1. Sc8Te3Se9 (space group C2), +3% biaxial strain in the (010) plane: HSE a 11.44 Å, b lattice parameter 7.725 Å, lattice parameter c 13.32 Å, theoretical density 4.516 g/cc, average distance from each atom to its closest neighbor 2.718 Å, minimum distance from Te to its nearest neighbors 2.868 Å